[r2SCAN+rVV10] Cs5HI4 (P4/m): conduction-band density of states effective mass = 0.89 m_0, hole DOS mass = 3.35 m_0, smallest splitting between the lowest and next conduction bands near the conduction band minimum = 0.00 eV, lightest principal electron mass = 0.45 m_0, effective electron mass mn* in the direction of largest mass = 0.92 m_0, energy separation between the CBM and the opposite-spin conduction band edge = 0.00 eV
[r2SCAN+rVV10] Mg7Br12 (R-3): conduction-band density of states effective mass = 7.86 m_0, hole DOS mass = 8.69 m_0, smallest splitting between the lowest and next conduction bands near the conduction band minimum = 0.06 eV, lightest principal electron mass = 1.95 m_0, effective electron mass mn* in the direction of largest mass = 7.36 m_0, energy separation between the CBM and the opposite-spin conduction band edge = 0.00 eV
[r2SCAN+rVV10] TlHo2(AsO4)3 (I4_1/a): conduction-band density of states effective mass = 0.43 m_0, hole DOS mass = 7.86 m_0, smallest splitting between the lowest and next conduction bands near the conduction band minimum = 0.29 eV, lightest principal electron mass = 0.43 m_0, effective electron mass mn* in the direction of largest mass = 0.48 m_0, energy separation between the CBM and the opposite-spin conduction band edge = 0.00 eV
[r2SCAN+rVV10] KNaSrTeI2 (Ibam): conduction-band density of states effective mass = 0.85 m_0, hole DOS mass = 3.26 m_0, smallest splitting between the lowest and next conduction bands near the conduction band minimum = 0.04 eV, lightest principal electron mass = 0.34 m_0, effective electron mass mn* in the direction of largest mass = 5.18 m_0, energy separation between the CBM and the opposite-spin conduction band edge = 0.00 eV
[r2SCAN, without spin-orbit coupling, at 300 K] Ca7Ag16CdTe16 (P2/m): conduction-band density of states effective mass = 0.56 m_0, hole DOS mass = 1.13 m_0
[r2SCAN+rVV10] Na3NbSe4 (P-42_1c): conduction-band density of states effective mass = 1.31 m_0, hole DOS mass = 1.80 m_0, smallest splitting between the lowest and next conduction bands near the conduction band minimum = 0.04 eV, lightest principal electron mass = 0.99 m_0, effective electron mass mn* in the direction of largest mass = 2.09 m_0, energy separation between the CBM and the opposite-spin conduction band edge = 0.00 eV
[r2SCAN+rVV10] Na2HgF4 (Fd-3m): conduction-band density of states effective mass = 0.67 m_0, hole DOS mass = 10.81 m_0, smallest splitting between the lowest and next conduction bands near the conduction band minimum = 2.14 eV, lightest principal electron mass = 0.68 m_0, effective electron mass mn* in the direction of largest mass = 0.68 m_0, energy separation between the CBM and the opposite-spin conduction band edge = 0.00 eV
[r2SCAN+rVV10] Li2TeO4 (Pbcn): conduction-band density of states effective mass = 0.63 m_0, hole DOS mass = 3.48 m_0, smallest splitting between the lowest and next conduction bands near the conduction band minimum = 0.72 eV, lightest principal electron mass = 0.53 m_0, effective electron mass mn* in the direction of largest mass = 0.96 m_0, energy separation between the CBM and the opposite-spin conduction band edge = 0.00 eV
[r2SCAN+rVV10, without spin-orbit coupling, at 300 K] LiGaSe2 (P4_12_12): conduction-band density of states effective mass = 0.39 m_0, hole DOS mass = 2.11 m_0
[r2SCAN] delafossite YCuO2 (R-3m): conduction-band density of states effective mass = 1.70 m_0, hole DOS mass = 13.85 m_0, r2SCAN-calculated average mh* = 3.20 m_0, smallest splitting between the lowest and next conduction bands near the conduction band minimum = 1.65 eV, lightest principal electron mass = 0.68 m_0, effective electron mass mn* in the direction of largest mass = 0.82 m_0
[r2SCAN] BeSiN2 (Pca2_1): conduction-band density of states effective mass = 0.46 m_0, hole DOS mass = 3.47 m_0, smallest splitting between the lowest and next conduction bands near the conduction band minimum = 0.68 eV, lightest principal electron mass = 0.39 m_0, effective electron mass mn* in the direction of largest mass = 0.53 m_0, energy separation between the CBM and the opposite-spin conduction band edge = 0.00 eV
[r2SCAN+rVV10] GaSbO4 (P2_1/c): conduction-band density of states effective mass = 0.26 m_0, hole DOS mass = 1.52 m_0, smallest splitting between the lowest and next conduction bands near the conduction band minimum = 3.93 eV, lightest principal electron mass = 0.23 m_0, effective electron mass mn* in the direction of largest mass = 0.30 m_0, energy separation between the CBM and the opposite-spin conduction band edge = 0.00 eV
[r2SCAN] Na3LiPt4As4S8 (P1): conduction-band density of states effective mass = 1.40 m_0, hole DOS mass = 2.46 m_0, r2SCAN-calculated average mh* = 1.07 m_0, smallest splitting between the lowest and next conduction bands near the conduction band minimum = 0.05 eV, lightest principal electron mass = 0.44 m_0, effective electron mass mn* in the direction of largest mass = 1.06 m_0
[r2SCAN+rVV10] PbGaF7 (P21/c): conduction-band density of states effective mass = 0.46 m_0, hole DOS mass = 17.19 m_0, smallest splitting between the lowest and next conduction bands near the conduction band minimum = 0.63 eV, lightest principal electron mass = 0.42 m_0, effective electron mass mn* in the direction of largest mass = 0.51 m_0, energy separation between the CBM and the opposite-spin conduction band edge = 0.00 eV
[r2SCAN] CuMgBeAlS4 (P2_1): conduction-band density of states effective mass = 0.40 m_0, hole DOS mass = 2.16 m_0, smallest splitting between the lowest and next conduction bands near the conduction band minimum = 0.13 eV, lightest principal electron mass = 0.30 m_0, effective electron mass mn* in the direction of largest mass = 0.44 m_0, energy separation between the CBM and the opposite-spin conduction band edge = 0.00 eV
[r2SCAN] NaCu3Hf2O6 (C2/m): conduction-band density of states effective mass = 0.94 m_0, hole DOS mass = 5.93 m_0, r2SCAN-calculated average mh* = 3.89 m_0, smallest splitting between the lowest and next conduction bands near the conduction band minimum = 0.78 eV, lightest principal electron mass = 0.35 m_0, effective electron mass mn* in the direction of largest mass = 1.64 m_0